{"formula": "TaTiC", "sg": "P3m1", "xc": "DFT (PBEsol)", "DOS near EF (about ±0.4 eV) [states/eV per atom]": 0.752}
{"formula": "ZrCuGa", "sg": "P-6m2", "case": "neutral Cu interstitial, 36-atom cell, from the pure elements", "xc": "r²SCAN+D3(BJ)-ATM", "E_form [eV]": 0.8}
{"formula": "Ru4WV5(110)", "sg": "P4/mmm", "case": "film thickness 8.5 Å", "xc": "r²SCAN+SOC", "E_vac − EF [eV]": 4.8}
{"formula": "CrTaGe", "case": "(10-10) slab, thickness t ≈ 12 Å (ordered-cell indices), Nb substitution at the outermost Ta sites", "xc": "HISS", "DOS near EF (about ±0.2 eV) [states/eV per atom]": 0.214, "spin polarisation near the Fermi level [%]": -6.34, "largest atomic spin magnetic moment [μ_B]": 3.194}